DFT results

Task: estimate the DFT (r2SCAN) result for an O atom (bonded to 4 In; 3.25 Å from the defect) at an O vacancy holding two H (charge +2; as one H on metal and a hydroxyl; the missing O was bonded to 2 In and 2 Zn; nearest metals Zn at 1.7 Å, Zn at 1.9 Å, In at 2.9 Å, In at 3.4 Å and Ga at 3.5 Å) in a-InGaZnO4 obtained at a quenching rate of 270 K ps⁻¹ (remark: such values missed their lab check; a learned potential made the glass; includes a lasting rearrangement of the glass).
Answer: quadrupole coupling C_Q of ¹⁷O -3.78 MHz and field-gradient asymmetry η 0.64

Task: estimate the DFT (r2SCAN) result for interstitial F at the Σ9 (221)[1-10] symmetric tilt grain boundary in fluorite CoSi2 (most stable interstitial site, one solute atom per 1.27 nm²) (remark: not checked against measurements).
Answer: segregation energy from an interstitial site in bulk CoSi2 (negative if bound) -1.56 eV